Relaxed structures from a DFT study of SiH2Cl adsorbed on Si-terminated CoSi2(111) precovered with 2.7 Me-amd per nm²

They can include metastable forms and reference structures, such as a clean host or a free molecule. Learned potentials proposed many of the starting structures, and made any amorphous part.

A slab (C16ClCo48H38N8Si97), relaxed in rev-vdW-DF2 with the first 72 atoms held:
208
Lattice="13.1029 0 0 -6.5515 11.3475 0 0 0 27.5" pbc="T T F"
Si 4.368 0 6
Si 10.919 0 6
Si 1.092 1.891 6
Si 7.643 1.891 6
Si -2.184 3.783 6
Si 4.368 3.783 6
Si 1.092 5.674 6
Si 7.643 5.674 6
Si -2.184 7.565 6
Si 4.368 7.565 6
Si -5.46 9.456 6
Si 1.092 9.456 6
Co 2.184 0 6.772
Co 8.735 0 6.772
Co -1.092 1.891 6.772
Co 5.46 1.891 6.772
Co 2.184 3.783 6.772
Co 8.735 3.783 6.772
Co -1.092 5.674 6.772
Co 5.459 5.674 6.772
Co -4.368 7.565 6.772
Co 2.184 7.565 6.772
Co -1.092 9.456 6.772
Co 5.459 9.456 6.772
Si 0 0 7.544
Si 6.551 0 7.544
Si 3.276 1.891 7.544
Si 9.827 1.891 7.544
Si 0 3.783 7.544
Si 6.551 3.783 7.544
Si -3.276 5.674 7.544
Si 3.276 5.674 7.544
Si 0 7.565 7.544
Si 6.551 7.565 7.544
Si -3.276 9.456 7.544
Si 3.276 9.456 7.544
Si 2.184 0 9.088
Si 8.735 0 9.088
Si -1.092 1.891 9.088
Si 5.46 1.891 9.088
Si 2.184 3.783 9.088
Si 8.735 3.783 9.088
Si -1.092 5.674 9.088
Si 5.459 5.674 9.088
Si -4.368 7.565 9.088
Si 2.184 7.565 9.088
Si -1.092 9.456 9.088
Si 5.459 9.456 9.088
Co 0 0 9.861
Co 6.551 0 9.861
Co 3.276 1.891 9.861
Co 9.827 1.891 9.861
Co 0 3.783 9.861
Co 6.551 3.783 9.861
Co -3.276 5.674 9.861
Co 3.276 5.674 9.861
Co 0 7.565 9.861
Co 6.551 7.565 9.861
Co -3.276 9.456 9.861
Co 3.276 9.456 9.861
Si 4.368 0 10.633
Si 10.919 0 10.633
Si 1.092 1.891 10.633
Si 7.643 1.891 10.633
Si -2.184 3.783 10.633
Si 4.368 3.783 10.633
Si 1.092 5.674 10.633
Si 7.643 5.674 10.633
Si -2.184 7.565 10.633
Si 4.368 7.565 10.633
Si -5.46 9.456 10.633
Si 1.092 9.456 10.633
Si 6.544 0.026 12.163
Si 3.291 1.895 12.174
Si 9.807 1.863 12.184
Si 0.004 3.785 12.163
Si 6.566 3.789 12.185
Si -3.289 5.696 12.165
Si 3.32 5.669 12.177
Si -0.03 7.588 12.17
Si 6.574 7.567 12.167
Si -3.294 9.469 12.195
Si 3.28 9.469 12.163
Si 6.536 11.306 12.184
Co 1.086 1.875 12.897
Co 10.911 3.791 12.893
Co 1.105 5.683 12.906
Co 4.414 7.599 12.933
Co 1.081 9.502 12.907
Co 4.386 0.024 12.954
Co 7.621 1.877 12.998
Co 4.393 3.759 12.996
Co 7.644 5.7 12.978
Co -2.22 7.58 12.989
Co 7.63 9.419 13.028
Co 4.356 11.318 13.009
Si -1.093 1.894 13.621
Si 2.18 3.779 13.641
Si 8.739 3.787 13.641
Si -1.09 5.677 13.624
Si 2.187 7.584 13.551
Si 2.181 0 13.662
Si 5.457 5.677 13.705
Si -1.092 9.459 13.7
Si 8.728 0.008 13.77
Si 5.466 1.889 13.823
Si 8.733 7.554 13.844
Si 5.466 9.464 13.832
Si 4.4 0.009 15.24
Si 1.081 1.885 15.179
Si -2.176 3.791 15.174
Si 1.117 5.671 15.208
Si 4.395 7.588 15.225
Si 1.082 9.465 15.181
Si 7.601 1.869 15.317
Si 4.402 3.726 15.327
Si 7.636 5.671 15.293
Si -2.213 7.52 15.309
Si 4.373 11.325 15.321
Si 7.617 9.423 15.352
Co 2.222 7.615 15.777
Co -1.089 1.894 15.888
Co 2.203 3.769 15.919
Co 8.716 3.771 15.903
Co -1.065 5.662 15.89
Co -4.358 11.329 15.943
Co 5.385 5.673 16.005
Co -1.062 9.381 16.021
Co 8.724 0.001 16.24
Co 5.459 1.815 16.362
Co 8.737 7.527 16.367
Co 5.457 9.454 16.376
Si 3.143 1.884 16.606
Si 9.88 1.984 16.57
Si 0.011 3.772 16.555
Si 6.489 7.452 16.635
Si 3.184 9.401 16.569
Si -3.21 9.519 16.559
Si 0.04 0.08 16.705
Si 6.555 3.811 16.728
Si 9.881 5.565 16.673
Si 3.108 5.755 16.717
Si 0.158 7.481 16.694
Si 0.003 11.19 16.665
N 5.326 1.746 18.382
N -4.179 7.619 18.399
H -5.166 9.464 18.443
N 5.288 9.488 18.402
H -2.333 11.305 18.376
N 12.994 0.13 18.522
Si 8.876 0.444 18.472
H 10.933 3.727 18.485
N -3.086 5.598 18.495
N 2.497 5.809 18.505
N 0.504 7.148 18.505
H 4.468 7.559 18.451
H 1.087 1.834 18.591
N 6.443 3.754 18.55
H 3.866 4.249 18.669
H 7.269 5.651 18.652
H -1.386 8.011 18.689
H 8.144 1.636 19.014
C 4.699 0.631 19.097
H 10.248 0.6 19.069
C 5.867 2.689 19.141
C 1.518 6.51 19.119
C -3.599 6.672 19.124
C 4.652 8.392 19.139
C -4.728 8.75 19.143
C 5.733 10.504 19.13
C -2.446 4.504 19.211
C 0.446 1.25 19.268
C 6.982 4.846 19.34
C 3.308 4.914 19.341
C -0.561 7.71 19.35
H -0.345 1.922 19.647
H 3.686 8.697 19.579
H 5.443 0.045 19.666
H -1.52 4.829 19.719
H -3.95 9.288 19.718
H 3.915 0.985 19.791
H 7.588 8.425 19.849
H 9.981 4.037 19.948
H 7.867 4.532 19.916
H 5.307 8.017 19.95
H -0.226 8.612 19.884
H 2.68 4.284 19.992
H 6.231 5.263 20.034
H 4.039 5.462 19.961
Cl 1.598 10.35 19.993
H 1.07 0.907 20.111
H -0.927 6.964 20.07
C 5.846 2.571 20.642
C 1.532 6.547 20.631
C -3.553 6.773 20.627
C 5.497 10.563 20.616
H 6.272 1.603 20.944
H -3.091 7.719 20.945
H 4.477 10.24 20.856
H 12.182 0.231 21.003
H 4.812 2.607 21.024
H 2.542 6.404 21.026
H 8.528 6.766 21.04
H 1.163 7.511 20.996
H 6.421 3.363 21.128
H 0.891 5.755 21.057
H -2.996 5.947 21.079
H 6.199 9.899 21.149

A slab (C16ClCo48H38N8Si97), relaxed in rev-vdW-DF2 with the first 72 atoms held:
208
Lattice="13.1029 0 0 -6.5515 11.3475 0 0 0 27.5" pbc="T T F"
Si 4.368 0 6
Si 10.919 0 6
Si 1.092 1.891 6
Si 7.643 1.891 6
Si -2.184 3.783 6
Si 4.368 3.783 6
Si 1.092 5.674 6
Si 7.643 5.674 6
Si -2.184 7.565 6
Si 4.368 7.565 6
Si -5.46 9.456 6
Si 1.092 9.456 6
Co 2.184 0 6.772
Co 8.735 0 6.772
Co -1.092 1.891 6.772
Co 5.46 1.891 6.772
Co 2.184 3.783 6.772
Co 8.735 3.783 6.772
Co -1.092 5.674 6.772
Co 5.459 5.674 6.772
Co -4.368 7.565 6.772
Co 2.184 7.565 6.772
Co -1.092 9.456 6.772
Co 5.459 9.456 6.772
Si 0 0 7.544
Si 6.551 0 7.544
Si 3.276 1.891 7.544
Si 9.827 1.891 7.544
Si 0 3.783 7.544
Si 6.551 3.783 7.544
Si -3.276 5.674 7.544
Si 3.276 5.674 7.544
Si 0 7.565 7.544
Si 6.551 7.565 7.544
Si -3.276 9.456 7.544
Si 3.276 9.456 7.544
Si 2.184 0 9.088
Si 8.735 0 9.088
Si -1.092 1.891 9.088
Si 5.46 1.891 9.088
Si 2.184 3.783 9.088
Si 8.735 3.783 9.088
Si -1.092 5.674 9.088
Si 5.459 5.674 9.088
Si -4.368 7.565 9.088
Si 2.184 7.565 9.088
Si -1.092 9.456 9.088
Si 5.459 9.456 9.088
Co 0 0 9.861
Co 6.551 0 9.861
Co 3.276 1.891 9.861
Co 9.827 1.891 9.861
Co 0 3.783 9.861
Co 6.551 3.783 9.861
Co -3.276 5.674 9.861
Co 3.276 5.674 9.861
Co 0 7.565 9.861
Co 6.551 7.565 9.861
Co -3.276 9.456 9.861
Co 3.276 9.456 9.861
Si 4.368 0 10.633
Si 10.919 0 10.633
Si 1.092 1.891 10.633
Si 7.643 1.891 10.633
Si -2.184 3.783 10.633
Si 4.368 3.783 10.633
Si 1.092 5.674 10.633
Si 7.643 5.674 10.633
Si -2.184 7.565 10.633
Si 4.368 7.565 10.633
Si -5.46 9.456 10.633
Si 1.092 9.456 10.633
Si 3.272 1.903 12.181
Si 9.853 1.908 12.179
Si 0.002 3.764 12.182
Si 6.55 3.786 12.166
Si -3.272 5.67 12.181
Si 3.26 5.699 12.176
Si -0.017 7.55 12.167
Si 6.568 7.589 12.181
Si -3.27 9.447 12.183
Si 3.289 9.441 12.176
Si -6.541 11.344 12.163
Si -0.036 11.342 12.171
Co 7.643 1.891 12.913
Co 4.376 3.82 12.935
Co 7.636 5.668 12.92
Co 1.078 9.435 12.899
Co 4.392 11.34 12.926
Co 4.331 0.009 12.987
Co 1.087 1.856 12.966
Co -2.162 3.809 12.981
Co 1.057 5.668 12.964
Co -2.175 7.543 12.973
Co 4.394 7.568 12.974
Co -5.452 9.496 12.985
Si 2.184 3.782 13.635
Si 2.18 11.341 13.581
Si 5.459 1.907 13.657
Si 11.992 1.885 13.733
Si 8.731 3.773 13.697
Si 5.474 5.688 13.745
Si 2.182 7.555 13.662
Si 8.731 7.568 13.656
Si -1.096 9.46 13.677
Si 2.19 0.006 13.825
Si -1.097 5.685 13.828
Si 5.472 9.46 13.751
Si 7.656 1.831 15.211
Si 4.369 3.848 15.216
Si 7.646 5.641 15.196
Si 1.092 9.407 15.195
Si 4.356 11.315 15.218
Si 4.33 0.013 15.325
Si 1.056 1.849 15.251
Si -2.189 3.808 15.282
Si 1.028 5.701 15.293
Si -2.108 7.588 15.301
Si 4.415 7.554 15.278
Si -5.419 9.506 15.298
Co 2.203 11.263 15.822
Co 5.437 1.927 15.935
Co 2.117 3.78 15.891
Co 2.224 7.524 15.937
Co -4.324 7.558 15.917
Co 8.721 3.739 16.017
Co -1.052 9.524 15.959
Co 11.888 1.883 16.079
Co 5.527 5.702 16.144
Co 5.485 9.445 16.189
Co 2.155 0.038 16.355
Co -1.084 5.729 16.382
Si 3.321 2.026 16.571
Si 0.008 3.693 16.595
Si 3.295 5.633 16.645
Si 9.731 5.657 16.555
Si 6.667 7.595 16.584
Si 3.226 9.428 16.594
Si 6.671 0.087 16.715
Si 12.986 0.065 16.653
Si 6.569 3.694 16.655
Si 0.078 7.681 16.75
Si -3.242 9.424 16.717
Si 9.626 1.769 16.835
N 5.919 4.921 18.065
H 7.855 5.732 18.26
N 2.112 0.12 18.382
H 1.149 1.99 18.392
H -2.289 3.978 18.386
N 3.599 5.029 18.397
N -1.045 5.654 18.401
H 4.838 0.401 18.531
N 6.914 0.565 18.525
N -3.411 9.419 18.536
Si 5.443 9.513 18.455
H -2.711 7.468 18.594
N 0.18 7.587 18.572
H 1.175 9.411 18.64
N 9.16 1.376 18.664
H 1.564 5.257 18.705
C 4.789 4.691 18.839
C 7.059 5.36 18.916
H 11.159 1.878 18.974
C 1.527 1.246 19.104
C -1.726 4.579 19.107
C -3.969 10.484 19.136
H 4.652 10.602 19.117
C 8.025 0.904 19.213
C -0.399 6.531 19.164
H 6.753 9.524 19.196
C 5.658 0.366 19.262
C 2.44 4.938 19.279
C -3.032 8.243 19.3
C 0.918 8.591 19.325
H 7.483 4.526 19.499
C 10.27 1.663 19.582
H -1.016 3.909 19.627
H 2.257 3.909 19.621
H 6.734 6.173 19.582
Cl 4.571 7.863 19.63
H 0.681 0.926 19.741
H 2.276 1.744 19.749
H 1.864 8.197 19.731
H -0.939 10.739 19.777
H -2.447 4.967 19.854
H -3.888 7.841 19.872
H 5.479 1.173 19.989
H -2.198 8.454 19.991
H 2.58 5.601 20.149
H 0.31 9.009 20.146
H 10.518 0.805 20.222
H 10.044 2.535 20.221
C 4.936 4.097 20.211
H 5.88 3.548 20.303
H 4.107 3.407 20.42
C -4.044 10.556 20.639
C 8.017 0.733 20.717
C -0.324 6.354 20.659
H -0.02 5.329 20.915
H 8.821 0.04 21.009
H 2.942 0.151 21.004
H 4.918 4.886 20.982
H -5.096 10.53 20.967
H 7.076 0.323 21.088
H -1.31 6.516 21.124
H 0.389 7.048 21.115
H -3.517 9.727 21.119
H 8.213 1.685 21.236

A slab (C16ClCo48H38N8Si97), relaxed in rev-vdW-DF2 with the first 72 atoms held:
208
Lattice="13.1029 0 0 -6.5515 11.3475 0 0 0 27.5" pbc="T T F"
Si 4.368 0 6
Si 10.919 0 6
Si 1.092 1.891 6
Si 7.643 1.891 6
Si -2.184 3.783 6
Si 4.368 3.783 6
Si 1.092 5.674 6
Si 7.643 5.674 6
Si -2.184 7.565 6
Si 4.368 7.565 6
Si -5.46 9.456 6
Si 1.092 9.456 6
Co 2.184 0 6.772
Co 8.735 0 6.772
Co -1.092 1.891 6.772
Co 5.46 1.891 6.772
Co 2.184 3.783 6.772
Co 8.735 3.783 6.772
Co -1.092 5.674 6.772
Co 5.459 5.674 6.772
Co -4.368 7.565 6.772
Co 2.184 7.565 6.772
Co -1.092 9.456 6.772
Co 5.459 9.456 6.772
Si 0 0 7.544
Si 6.551 0 7.544
Si 3.276 1.891 7.544
Si 9.827 1.891 7.544
Si 0 3.783 7.544
Si 6.551 3.783 7.544
Si -3.276 5.674 7.544
Si 3.276 5.674 7.544
Si 0 7.565 7.544
Si 6.551 7.565 7.544
Si -3.276 9.456 7.544
Si 3.276 9.456 7.544
Si 2.184 0 9.088
Si 8.735 0 9.088
Si -1.092 1.891 9.088
Si 5.46 1.891 9.088
Si 2.184 3.783 9.088
Si 8.735 3.783 9.088
Si -1.092 5.674 9.088
Si 5.459 5.674 9.088
Si -4.368 7.565 9.088
Si 2.184 7.565 9.088
Si -1.092 9.456 9.088
Si 5.459 9.456 9.088
Co 0 0 9.861
Co 6.551 0 9.861
Co 3.276 1.891 9.861
Co 9.827 1.891 9.861
Co 0 3.783 9.861
Co 6.551 3.783 9.861
Co -3.276 5.674 9.861
Co 3.276 5.674 9.861
Co 0 7.565 9.861
Co 6.551 7.565 9.861
Co -3.276 9.456 9.861
Co 3.276 9.456 9.861
Si 4.368 0 10.633
Si 10.919 0 10.633
Si 1.092 1.891 10.633
Si 7.643 1.891 10.633
Si -2.184 3.783 10.633
Si 4.368 3.783 10.633
Si 1.092 5.674 10.633
Si 7.643 5.674 10.633
Si -2.184 7.565 10.633
Si 4.368 7.565 10.633
Si -5.46 9.456 10.633
Si 1.092 9.456 10.633
Si 6.544 0.026 12.163
Si 3.291 1.895 12.174
Si 9.807 1.863 12.184
Si 0.003 3.785 12.163
Si 6.566 3.789 12.185
Si -3.289 5.695 12.165
Si 3.32 5.668 12.176
Si -0.03 7.588 12.17
Si 6.574 7.567 12.167
Si -3.294 9.469 12.195
Si 3.279 9.469 12.163
Si 6.536 11.306 12.184
Co 1.086 1.875 12.897
Co 10.911 3.79 12.894
Co 1.105 5.683 12.906
Co 4.414 7.599 12.932
Co 1.081 9.501 12.907
Co 4.386 0.023 12.953
Co 7.621 1.877 12.998
Co 4.393 3.758 12.996
Co 7.644 5.7 12.978
Co -2.221 7.58 12.989
Co 7.63 9.419 13.028
Co 4.356 11.318 13.008
Si -1.093 1.893 13.621
Si 2.18 3.779 13.641
Si 8.739 3.787 13.641
Si -1.09 5.676 13.625
Si 2.187 7.584 13.551
Si 2.181 0 13.662
Si 5.457 5.676 13.705
Si -1.092 9.459 13.7
Si 8.728 0.007 13.77
Si 5.466 1.889 13.823
Si 8.732 7.554 13.844
Si 5.466 9.464 13.832
Si 4.399 0.009 15.239
Si 1.08 1.884 15.179
Si -2.176 3.79 15.175
Si 1.117 5.671 15.208
Si 4.395 7.588 15.225
Si 1.081 9.465 15.18
Si 7.6 1.869 15.317
Si 4.401 3.726 15.328
Si 7.636 5.67 15.293
Si -2.213 7.519 15.309
Si 4.373 11.324 15.321
Si 7.617 9.422 15.352
Co 2.221 7.615 15.777
Co -1.089 1.893 15.889
Co 2.202 3.769 15.919
Co 8.716 3.771 15.903
Co -1.066 5.662 15.891
Co -4.358 11.328 15.943
Co 5.385 5.673 16.005
Co -1.063 9.38 16.02
Co 8.723 0 16.24
Co 5.459 1.814 16.362
Co 8.737 7.527 16.368
Co 5.457 9.453 16.375
Si 3.142 1.883 16.607
Si 9.879 1.983 16.57
Si 0.01 3.771 16.555
Si 6.489 7.452 16.634
Si 3.183 9.401 16.569
Si -3.21 9.519 16.559
Si 0.039 0.079 16.704
Si 6.554 3.81 16.728
Si 9.88 5.564 16.673
Si 3.109 5.755 16.718
Si 0.157 7.481 16.693
Si 0.003 11.19 16.665
N 5.325 1.746 18.382
N -4.18 7.618 18.399
H 4.467 7.556 18.45
H -5.162 9.466 18.443
N 5.288 9.485 18.402
H -2.325 11.3 18.375
N 12.993 0.127 18.522
Si 8.875 0.442 18.472
H 10.928 3.724 18.485
N -3.089 5.596 18.495
N 2.496 5.806 18.505
N 0.501 7.145 18.504
H 1.084 1.833 18.591
N 6.44 3.754 18.55
H 3.864 4.246 18.667
H 7.268 5.651 18.651
H -1.387 8.011 18.687
H 8.143 1.634 19.015
C 4.699 0.629 19.097
H 10.247 0.598 19.069
C 5.862 2.69 19.141
C 1.514 6.504 19.119
C -3.601 6.67 19.125
C 4.653 8.389 19.139
C -4.728 8.749 19.144
C 5.733 10.501 19.13
C -2.453 4.5 19.212
C 0.444 1.248 19.268
C 6.976 4.848 19.339
C 3.304 4.908 19.34
C -0.565 7.704 19.349
H -0.348 1.919 19.648
H 3.689 8.693 19.581
H 5.442 0.049 19.672
H -1.529 4.822 19.724
H -3.95 9.284 19.722
H 3.909 0.982 19.785
H 7.585 8.426 19.846
H 9.971 4.032 19.945
H 7.858 4.534 19.92
H 5.31 8.013 19.947
H -0.23 8.603 19.888
H 2.674 4.275 19.986
H 6.222 5.268 20.029
H 4.032 5.454 19.965
Cl 1.598 10.346 19.991
H 1.068 0.905 20.111
H -0.935 6.956 20.063
C 5.835 2.575 20.642
C 1.523 6.535 20.631
C -3.558 6.77 20.628
C 5.498 10.559 20.616
H 6.273 1.613 20.948
H -3.092 7.713 20.947
H 4.476 10.237 20.856
H 12.185 0.226 21.004
H 4.799 2.597 21.018
H 0.878 5.742 21.05
H 2.531 6.389 21.029
H 8.522 6.768 21.039
H 1.153 7.498 20.998
H 6.396 3.375 21.13
H -3.006 5.94 21.08
H 6.198 9.892 21.148

A slab (C16ClCo48H38N8Si97), relaxed in rev-vdW-DF2 with the first 72 atoms held:
208
Lattice="13.1029 0 0 -6.5515 11.3475 0 0 0 27.5" pbc="T T F"
Si 4.368 0 6
Si 10.919 0 6
Si 1.092 1.891 6
Si 7.643 1.891 6
Si -2.184 3.783 6
Si 4.368 3.783 6
Si 1.092 5.674 6
Si 7.643 5.674 6
Si -2.184 7.565 6
Si 4.368 7.565 6
Si -5.46 9.456 6
Si 1.092 9.456 6
Co 2.184 0 6.772
Co 8.735 0 6.772
Co -1.092 1.891 6.772
Co 5.46 1.891 6.772
Co 2.184 3.783 6.772
Co 8.735 3.783 6.772
Co -1.092 5.674 6.772
Co 5.459 5.674 6.772
Co -4.368 7.565 6.772
Co 2.184 7.565 6.772
Co -1.092 9.456 6.772
Co 5.459 9.456 6.772
Si 0 0 7.544
Si 6.551 0 7.544
Si 3.276 1.891 7.544
Si 9.827 1.891 7.544
Si 0 3.783 7.544
Si 6.551 3.783 7.544
Si -3.276 5.674 7.544
Si 3.276 5.674 7.544
Si 0 7.565 7.544
Si 6.551 7.565 7.544
Si -3.276 9.456 7.544
Si 3.276 9.456 7.544
Si 2.184 0 9.088
Si 8.735 0 9.088
Si -1.092 1.891 9.088
Si 5.46 1.891 9.088
Si 2.184 3.783 9.088
Si 8.735 3.783 9.088
Si -1.092 5.674 9.088
Si 5.459 5.674 9.088
Si -4.368 7.565 9.088
Si 2.184 7.565 9.088
Si -1.092 9.456 9.088
Si 5.459 9.456 9.088
Co 0 0 9.861
Co 6.551 0 9.861
Co 3.276 1.891 9.861
Co 9.827 1.891 9.861
Co 0 3.783 9.861
Co 6.551 3.783 9.861
Co -3.276 5.674 9.861
Co 3.276 5.674 9.861
Co 0 7.565 9.861
Co 6.551 7.565 9.861
Co -3.276 9.456 9.861
Co 3.276 9.456 9.861
Si 4.368 0 10.633
Si 10.919 0 10.633
Si 1.092 1.891 10.633
Si 7.643 1.891 10.633
Si -2.184 3.783 10.633
Si 4.368 3.783 10.633
Si 1.092 5.674 10.633
Si 7.643 5.674 10.633
Si -2.184 7.565 10.633
Si 4.368 7.565 10.633
Si -5.46 9.456 10.633
Si 1.092 9.456 10.633
Si 0.035 0.06 12.187
Si 3.231 1.846 12.181
Si 9.918 1.933 12.184
Si -0.016 3.721 12.181
Si 6.593 3.837 12.163
Si 9.814 5.628 12.166
Si 3.281 5.683 12.154
Si 0.027 7.628 12.163
Si 6.53 7.55 12.171
Si 3.274 9.43 12.171
Si -3.285 9.555 12.184
Si -0.033 11.313 12.166
Co 7.686 1.915 12.85
Co -2.184 7.614 12.85
Co 4.372 3.797 12.876
Co 1.102 5.685 12.875
Co 4.361 7.553 12.949
Co 7.597 9.497 12.934
Co 4.427 11.327 12.934
Co 7.665 5.69 13.104
Co 1.095 9.483 13.104
Co 4.362 0.024 13.166
Co 1.088 1.883 13.188
Co -2.16 3.79 13.166
Si 8.789 0.059 13.45
Si 5.507 1.944 13.45
Si -1.069 5.741 13.449
Si 2.201 3.811 13.549
Si -4.343 7.641 13.451
Si 5.424 5.644 13.666
Si 2.175 7.519 13.666
Si 5.432 9.407 13.727
Si 8.71 3.713 13.756
Si -1.14 9.4 13.756
Si 11.97 1.819 13.857
Si -4.41 11.275 13.858
Si 7.516 1.593 15.15
Si 4.21 3.471 15.168
Si 0.902 5.381 15.167
Si -2.377 7.306 15.15
Si 4.216 7.302 15.24
Si 7.466 9.253 15.271
Si 4.282 11.091 15.271
Si 7.416 5.227 15.378
Si 0.82 9.036 15.378
Si 0.883 1.527 15.511
Si 10.656 3.395 15.49
Si -2.388 10.926 15.489
Co 5.29 1.484 15.596
Co -1.361 5.324 15.594
Co 8.449 7.205 15.587
Co 2.017 10.919 15.586
Co 1.986 3.44 15.772
Co 5.242 5.351 15.94
Co 2.013 7.215 15.94
Co 8.49 3.403 16.075
Co -1.297 9.055 16.074
Co 11.788 1.592 16.208
Co 5.284 9.152 16.22
Co -4.514 11.003 16.21
Si 3.06 5.301 16.521
Si 6.385 7.217 16.514
Si 3.058 9.138 16.515
Si 9.622 5.498 16.556
Si -0.047 11.082 16.557
Si 9.441 1.363 16.742
Si 3.265 1.674 16.69
Si 6.2 3.287 16.656
Si -0.182 3.665 16.686
Si -0.254 7.014 16.654
Si -3.539 8.855 16.746
Si 6.386 11.059 16.871
N 6.814 0.014 18.381
N 5.68 3.382 18.445
N -3.395 5.9 18.381
N 0.083 6.613 18.443
N 9.001 0.951 18.535
N 3.676 2.077 18.517
H 10.478 3.975 18.479
N -0.039 4.225 18.512
H 7.206 4.803 18.468
N -3.672 8.263 18.539
H 0.55 8.645 18.471
Si 5.206 9.005 18.477
H -1.79 11.07 18.482
H 1.909 1.007 18.834
H 10.812 1.888 18.842
H -0.056 2.158 18.825
H -3.757 10.299 18.849
C 7.929 0.341 19.067
C 4.661 2.797 19.096
C 0.084 5.437 19.093
C -3.667 7.029 19.069
C 6.524 4.33 19.189
C 10.009 4.695 19.16
C 0.472 7.817 19.191
H 6.497 8.885 19.24
H 4.482 10.077 19.246
C -0.931 11.027 19.162
C 2.718 1.45 19.431
C -0.086 3.079 19.424
C 10.069 1.358 19.45
Cl 4.205 7.31 19.484
C -3.849 9.39 19.456
H 9.109 4.214 19.569
H -0.899 10.009 19.578
H 5.925 5.123 19.661
H 1.453 7.696 19.676
H 10.591 0.498 19.899
H 7.138 3.812 19.947
H -0.292 8.091 19.939
H -4.854 9.416 19.905
H 5.461 0.399 19.979
H 3.185 0.642 20.019
H -1.016 3.066 20.017
H -2.394 4.912 19.98
H 2.293 2.171 20.136
H 0.755 3.081 20.124
H 9.695 2.023 20.248
H -3.086 9.394 20.253
C 7.98 0.015 20.543
C -3.977 6.909 20.544
C 4.583 3.009 20.594
C 0.298 5.479 20.593
H 3.871 3.823 20.818
H 1.365 5.304 20.822
H 8.831 5.891 20.814
H 8.298 7.58 20.808
H 0.694 10.6 20.815
H 2.424 10.983 20.808
H 5.547 3.296 21.02
H 0.03 6.449 21.016
H 4.238 2.112 21.119
H -0.284 4.712 21.114
H 7.791 0.907 21.164
H -3.112 7.19 21.168
